| Crystal | Space group | Functional | Remark | Bulk modulus [GPa] |
|---|---|---|---|---|
| ZrSc4N5 | I4/m, #87 | GGA-PBEsol | - | 226 |
| Ca6Si2NF | Fm-3m | PET-MAD-S 1.6 (machine-learned potential) | - | 51 |
| Sr2HgPBi | P21/m, #11 | GGA-PBEsol | - | 31 |
| Ga2TlAg3Se6 | I-4, #82 | PET-MAD-S 1.6 (machine-learned potential) | - | 51 |
| Cu4Ag3Co | P2/m, #10 | GGA-PBEsol | - | 149 |
| NiAg2 | P-3m1, #164 | PET-OMat-S (machine-learned potential) | - | 113 |
| PuSi3 | Pm-3m | HSE | not the ground state; doubtful | 97 |
| Ni3PdZr2HfSb4 | Pm, #6 | SevenNet-l3i5 (machine-learned potential) | - | 96 |
| Cd6ZnBa | P4/mmm, #123 | PET-MAD-S 1.6 (machine-learned potential) | - | 41 |
| HgMg2S2Te | Cm, #8 | GGA-PBEsol | - | 50 |
| Ni2CoTi2Si4 | P-3m1, #164 | HSE | - | 169 |
| InAlAgLiS4 | I-4, #82 | r²SCAN | - | 52 |